DFT results

With r2SCAN meta-GGA, we obtain for a (100)-oriented Ga3CuGd surface in I4mm, No. 107 (slab thickness = 6.1 Å) a density of states within about 0.2 eV of the Fermi energy of 0.480 states/eV per atom, a spin polarization around the Fermi energy of 13.20 % and a largest on-site spin moment of 6.879 μB.

With r2SCAN meta-GGA, we obtain for a neutral Hf-on-Ni antisite defect (Hf_Ni) in NiHf4Si in P4/mcc, No. 124 (supercell size: 24 atoms) an avg. 1NN radial relaxation around the defect (+ outward, − inward) of 0.100 Å and a largest displacement magnitude among host-lattice atoms of 0.110 Å.

With r2SCAN meta-GGA, we obtain for HgAgPS4 in I-4, No. 82 an electron band mass of 0.27 m₀.

With r2SCAN meta-GGA, we obtain for a neutral native C interstitial (C_i) in NbTi2C2N in I4mm, No. 107 (supercell size: 30 atoms) a density of states within about 0.4 eV of the Fermi energy of 0.332 states/eV per atom.

Calculations on Al5Mn in P21/m, No. 11 with r2SCAN meta-GGA yield a density of states within about 0.4 eV of the Fermi energy of 0.497 states/eV per atom.

With r2SCAN meta-GGA, we obtain for a (11-20)-oriented Ir3Si2 surface in P-3m1, No. 164 (slab thickness = 7.9 Å) a mean nearest-neighbour distance of 2.373 Å, a slab thickness between the outermost nuclei of 6.053 Å and a minimum atomic pair distance r_min of 2.352 Å.

With r2SCAN meta-GGA, we obtain for an Al substitutional on C (Al_C) (site 1 of 2) in ZnSrC2N4 in P21/m, No. 11 (1-in-8 replacement) a substitution energy E_sub of 3.32 eV.

Calculations on ordered In0.5GaAl0.5O3 in R-3, No. 148 with r2SCAN meta-GGA yield a theoretical minimum direct band gap of 3.568 eV.

Calculations on a Sb substitutional on P (Sb_P) in Au2BaP4 in Fddd, No. 70 (1-in-16 replacement) with r2SCAN meta-GGA yield a theoretical largest energy gap near the Fermi level of 0.458 eV and a theoretical ε(lowest unoccupied) − ε(highest occupied) of 0.458 eV.

With r2SCAN+rVV10, we obtain for a neutral Ir-on-Sc antisite (11-fold site) in Sc4IrCo2 in R-3m (28-atom cell) a density of states within about 0.4 eV of the Fermi energy of 0.611 states/eV per atom.

Calculations on a neutral V-on-Cr antisite in V4Cr2Mn3 in P-3m1 (36-atom cell) with r2SCAN meta-GGA yield an avg. 1NN radial relaxation around the defect (+ outward, − inward) of 0.014 Å and a largest displacement magnitude among host-lattice atoms of 0.026 Å.

With TASK, we obtain for a Cd substitutional on Na (Cd_Na) in TaSmNaKO5 in P4/nmm, No. 129 (1-in-4 replacement) a total magnetic moment per cell of 21 μB and a largest on-site spin moment of 5.059 μB.